DFT results

Q: What does PBEsol give for a thin (101̄0)-oriented layer of MgO (about 14 Å thick, with Ni for the outermost Mg)?
A: The E_vac − EF is 5.55 eV.

Q: What does PBE+D3(BJ) give for the point defect Nb_Zr in Sn₂ZrS₄Se₂ (P3m1, trigonal) (1 in 4)?
A: The unit-cell edge length a is 3.679 Å, the c-axis lattice parameter is 17.58 Å, the ⟨d⟩ from the doped site to its 6 NNs is 2.563 Å and the volume change per atom is -1.504 %.

Q: What does r2SCAN give for the point defect Sn_Ge in Si₂CGe (P3m1, trigonal) (1 in 9)?
A: The substitution energy is 1.70 eV.

Task: estimate the WC result for PtPdTe₂ (P3̄m1, trigonal).
Answer: D(E) averaged from about 0.2 eV below to about 0.2 eV above EF 0.514 states/eV per atom